First-principles data

NiAuCu2Zn4 (#166), neutral Au vacancy, 32-atom host supercell; r2SCAN; largest shift of a host atom 0.203 Å